Simulation summary

Calculations on a (110)-oriented surface of antiperovskite Ca3SbN with r²SCAN yield an E_vac − E_VBM of 1.95 eV.
Calculations on a (001)-oriented surface of ZrGeO4 (I41/a, no. 88) with r²SCAN yield an E_vac − E_VBM of 7.82 eV.
Calculations on a (100)-oriented surface of Sn4S5 (C2/m, no. 12) with r²SCAN yield an E_vac − E_VBM of 5.19 eV.
Calculations on the (110) surface of MgSnP2 (I-42d) with r²SCAN yield an E_vac − E_VBM of 5.67 eV.
With r2SCAN+rVV10, we obtain for a (110)-oriented surface of In2GeI8 (C2/m, no. 12) an E_vac − E_VBM of 6.41 eV.
With r2SCAN+rVV10, we obtain for a (0001)-oriented surface of Rb2NaP (P63/mmc, no. 194) an E_vac − E_VBM of 1.81 eV.
Calculations on a (11-20)-oriented surface of NaSr3RuO6 (R-3c, no. 167) with r²SCAN yield an E_vac − E_VBM of 3.23 eV.
Calculations on a (42-1)-oriented surface of monoclinic Gd2MoO6 with r²SCAN yield an E_vac − E_VBM of 6.33 eV.
Calculations on the (010) surface of CaZnSiO4·H2O (Cc) with r2SCAN+rVV10 yield an E_vac − E_VBM of 5.76 eV.
Calculations on a (110)-oriented surface of beta-SiB3 with r²SCAN yield an E_vac − E_VBM of 5.05 eV.
Calculations on a (01-12)-oriented surface of Al2CO (R-3m, no. 166) with r²SCAN yield an E_vac − E_VBM of 3.36 eV.
With r2SCAN+rVV10, we obtain for a (011)-oriented surface of Y2SeS2 (Immm, no. 71) an E_vac − E_VBM of 6.21 eV.